Computed values

At the RPBE on r2SCAN geometries level, La diffusing by the vacancy mechanism in TiAl3 (titanium trialuminide) (I4/mmm, tetragonal) (on Al's site, paired with a vacancy of Al) (remark: the same calculation in r2SCAN missed its lab check) shows an activation energy of diffusion at a fixed vacancy concentration of 0.75 eV.
According to ωB97M-V/SMD//B3LYP-D4 with 12 explicit outer waters, aqueous [NbF5(H2O)2] (pentagonal bipyramidal, singlet) has a total intrinsic atomic orbital charge on the outer waters of 0.31 e.
According to r2SCAN+rVV10//rev-vdW-DF2, CH3CH2CH2 on N-terminated ε-TaN(10-11) (remark: the same calculation in rev-vdW-DF2 missed its lab check) has a formation energy (against CH4(g) and H2(g)) of 0.67 eV.
According to r2SCAN+rVV10//rev-vdW-DF2, adsorbed IrH(CO)3 on Al/Ir-terminated IrAl(110) (remark: the same calculation in rev-vdW-DF2 missed its lab check; some starts fell apart, so it may be short-lived) has a formation energy (against Ir(s), CH4(g), H2O(g) and H2(g)) of 4.17 eV.
According to RPBE on rescaled r2SCAN geometries, the Cl-O pair (Cl on Cu's site and interstitial O) in Cu (Fm-3m) (108-site supercell) (remark: not checked against measurements; only an order of magnitude, with no vibrational entropy) has a log10 of the equilibrium pairing constant (the pairs' concentration over the product of the lone atoms', all per host atom, in dilute solution at 100 °C) of 6.8 and a log10 of the equilibrium pairing constant (the pairs' concentration over the product of the lone atoms', all per host atom, in dilute solution at 400 °C) of 4.3.
At the r2SCAN level, a Zn atom (bonded to 4 O; 2.27 Å from the defect) at interstitial H (charge -1; as H on metal; nearest metals In at 1.8 Å, Zn at 1.9 Å, Zn at 2.1 Å, Zn at 2.3 Å and In at 3.2 Å) in amorphous phase of InGaZnO4 (3 K/ps quench) (remark: such values missed their lab check; a learned potential made the glass; usually not the lowest form at this charge; includes a lasting rearrangement of the glass; the sign means little, as η is near 1) shows a quadrupole coupling C_Q of ⁶⁷Zn of -21.7 MHz and a field-gradient asymmetry η of 0.92.
According to ωB97M-V without VV10//ωB97X-D3(BJ), gaseous TiCpBr3 (name: tribromo(cyclopentadienyl)titanium) has a dipole moment of 4.61 D.
At the rev-vdW-DF2 level, SiHCl2 on Ni-terminated δ-Ni2Si(100), axes b < a < c (remark: this method missed its lab check) shows a formation energy (against HCl(g), SiH4(g) and H2(g)) of -3.38 eV.
According to r2SCAN+rVV10, zinc- and silicon-codoped wurtzite GaN, with 8.33% and 8.33% of cation sites occupied, respectively ((0001) film at 0% biaxial strain, one quasi-random Ga40Zn4Si4N48 cell, single domain) (remark: not checked against measurements) has a piezoelectric constant e33 of 0.74 C/m², a piezoelectric constant e31 of -0.45 C/m², a piezoelectric constant e15 of -0.30 C/m² and a piezoelectric constant e31,f of a clamped film of -0.63 C/m².
At the rev-vdW-DF2 level, the decomposition of surface-bound CFO to surface-bound CO and fluorine adatom on Ir(111) (remark: this method missed its lab check) shows an activation barrier from the adsorbed reactant of 0.30 eV.
According to DD-RSH-CAM, substitutional P on the Sc site in ordered Sc0.125Al0.875N (Cm, monoclinic) (an ordered alloy) (remark: a further charge may be stable) has a highest stable charge of 2 e and a lowest stable charge of 0.00 e.
At the ωB97M-V//ωB97X-D3(BJ) level, the gas-phase dissociative ionization e⁻ + Zn(OH)(acac) → Zn(acac) + OH⁺ + 2 e⁻ (acac: acetylacetonato) (remark: not checked against measurements) shows a thermochemical threshold energy at 0 K of 17.18 eV.
According to r2SCAN, an O atom (bonded to 3 In and 1 Ga; 3.59 Å from the defect) at an O vacancy (charge +2; the missing O was bonded to 1 In, 1 Ga and 2 Zn; nearest metals Zn at 2.0 Å, Ga at 2.1 Å, In at 2.3 Å, Zn at 2.8 Å and Zn at 3.0 Å) in amorphous oxide with a metal composition of In:Ga:Zn = 5:1:6 (remark: not checked against measurements; a learned potential made the glass; without the cell's charged background, about 0.2 eV higher per unit of positive charge; with the core hole its sign may differ) has an initial-state O 1s binding-energy shift (relative to its element's mean in the defect-free film) of 0.30 eV and an initial-state O 1s binding-energy shift (relative to the same atom without the defect) of 0.21 eV.
At the HSE06 level, substitutional Pt on the Ga site in beta-gallium oxide (C2/m, monoclinic) (on the 4i site with 6 O neighbours at a mean 2.00 Å) (remark: a lower state may be missing; a further charge may be stable) shows a lowest stable charge of -1 e.
At the PBEsol level, tetragonal ZrO2 (P42/nmc) (clamped to the polar phase's (011) plane at -1% biaxial strain, in its own lowest orientation) (remark: the same calculation in r2SCAN+rVV10 missed its lab check) shows a mean static permittivity (at fixed strain) of 55.5, a static permittivity normal to the film (at fixed strain, with its fourfold axis in the film's plane) of 94.5, a lowest principal static permittivity (at fixed strain) of 19.4, a middle principal static permittivity (at fixed strain) of 52.5 and a highest principal static permittivity (at fixed strain) of 94.5.
At the r2SCAN+rVV10 level, monoclinic ZrO2, space group P21/c, doped with calcium (3.12% of cation sites) and containing 1.56% compensating oxygen vacancies (clamped to the polar phase's (111) plane at +3% biaxial strain, in its own lowest orientation, one quasi-random Zr31CaO63 cell) (remark: not checked against measurements) shows a shortest edge of the pseudocubic cell of 5.008 Å, a middle edge of the pseudocubic cell of 5.172 Å and a longest edge of the pseudocubic cell of 5.368 Å.